* beta-Sr2CrO4: r²SCAN+U volumetric mass density 4.70 g/cm3, decomposition energy (negative if stable) -13 meV per atom
* V6O13 (C2/m, no. 12): HSE06 volumetric mass density 3.95 g/cm3, decomposition energy (negative if stable) 30 meV per atom; vs expt.: density 3.91 g/cm³
* EuGe3 (P63/mmc): r2SCAN volumetric mass density 7.06 g/cm3, decomposition energy (negative if stable) 98 meV per atom, atomization energy per atom 3.81 eV atom⁻¹, density of states at the Fermi level 0.44 per eV per atom
* NaMn16O32 (Pm, no. 6): r²SCAN+U volumetric mass density 4.31 g/cm3, decomposition energy (negative if stable) 6 meV per atom
* HfO2 (P42/nmc): r2SCAN volumetric mass density 10.50 g/cm3, decomposition energy (negative if stable) 48 meV per atom, atomization energy per atom 7.77 eV atom⁻¹; vs expt.: HfO2 (monoclinic, P21/c): cohesive energy 7.81 eV per atom (atomization enthalpy at 298 K, thermochemical cycle); HfO2 (phase not stated): density 10.108 g/cm³ (X-ray diffraction)
* BaP2 (P21/c, no. 14): r2SCAN volumetric mass density 4.06 g/cm3, decomposition energy (negative if stable) -5 meV per atom, atomization energy per atom 3.94 eV atom⁻¹
* Fe5Ir3 (Cmmm, no. 65): r2SCAN volumetric mass density 13.46 g/cm3, decomposition energy (negative if stable) 11 meV per atom, atomization energy per atom 5.76 eV atom⁻¹, density of states at the Fermi level 0.30 per eV per atom
* Mg5TeSe4 (Immm, no. 71): r2SCAN volumetric mass density 4.33 g/cm3, decomposition energy (negative if stable) 47 meV per atom, atomization energy per atom 3.44 eV atom⁻¹
* Sr3Ta2O7 (I4/mmm, no. 139): r2SCAN volumetric mass density 7.31 g/cm3, decomposition energy (negative if stable) 77 meV per atom, atomization energy per atom 6.51 eV atom⁻¹, density of states at the Fermi level 0.20 per eV per atom
* α-Si3N4: r²SCAN+rVV10 volumetric mass density 3.20 g/cm3, decomposition energy (negative if stable) -515 meV per atom, atomization energy per atom 6.14 eV atom⁻¹; vs expt.: density 3.18 g/cm³ (α, ceramic, sintered), cohesive energy 3993.2 kJ/mol (α)
* Mo2TeS3 (P3m1): r²SCAN+rVV10 volumetric mass density 5.84 g/cm3, decomposition energy (negative if stable) 55 meV per atom, atomization energy per atom 4.72 eV atom⁻¹
* Sb4Te3Se3 (Cm, no. 8): vdW-DF-cx volumetric mass density 6.30 g/cm3, decomposition energy (negative if stable) -1 meV per atom
* C15 YIr2 (Fd-3m, no. 227): r2SCAN volumetric mass density 14.68 g/cm3, decomposition energy (negative if stable) -151 meV per atom, atomization energy per atom 7.00 eV atom⁻¹, density of states at the Fermi level 0.52 per eV per atom
* T2-MgAl2C2 (P-3m1): r2SCAN volumetric mass density 2.98 g/cm3, decomposition energy (negative if stable) -35 meV per atom, atomization energy per atom 5.01 eV atom⁻¹
* VPt4 (I4/m, no. 87): r2SCAN volumetric mass density 18.61 g/cm3, decomposition energy (negative if stable) 51 meV per atom, atomization energy per atom 5.87 eV atom⁻¹, density of states at the Fermi level 1.11 per eV per atom
* CaFe2As2 (I4/mmm, no. 139): r2SCAN volumetric mass density 5.39 g/cm3, decomposition energy (negative if stable) 7 meV per atom, atomization energy per atom 4.01 eV atom⁻¹, density of states at the Fermi level 0.11 per eV per atom
* ZrAuIn (F-43m, no. 216): r2SCAN volumetric mass density 9.90 g/cm3, decomposition energy (negative if stable) -75 meV per atom, atomization energy per atom 4.45 eV atom⁻¹
* orthorhombic CaNbO3: PBEsol volumetric mass density 4.98 g/cm3, decomposition energy (negative if stable) 54 meV per atom, density of states at the Fermi level 0.33 per eV per atom
* zinc-blende GeSi (F-43m): r2SCAN volumetric mass density 3.92 g/cm3, decomposition energy (negative if stable) 13 meV per atom, atomization energy per atom 4.26 eV atom⁻¹
* CaCrO4 (I41/amd): r2SCAN volumetric mass density 3.17 g/cm3, decomposition energy (negative if stable) -173 meV per atom, atomization energy per atom 5.35 eV atom⁻¹; vs expt.: density 3.22 g/cm³ (293 K)
* Tl4V2O7 (P-3m1, no. 164): r2SCAN volumetric mass density 7.20 g/cm3, decomposition energy (negative if stable) -17 meV per atom, atomization energy per atom 4.74 eV atom⁻¹; vs expt.: Tl4V2O7 (phase not stated): density 8.21 g/cm³ (292 K)
* ThFe4Al8 (I4/mmm, no. 139): r2SCAN volumetric mass density 5.71 g/cm3, decomposition energy (negative if stable) -36 meV per atom, atomization energy per atom 4.46 eV atom⁻¹, density of states at the Fermi level 0.49 per eV per atom
* RuOs (P-6m2, no. 187): r2SCAN volumetric mass density 17.59 g/cm3, decomposition energy (negative if stable) 1 meV per atom, atomization energy per atom 7.22 eV atom⁻¹, density of states at the Fermi level 0.67 per eV per atom
* V2OF5 (P1, no. 1): r²SCAN+U volumetric mass density 3.53 g/cm3, decomposition energy (negative if stable) 2 meV per atom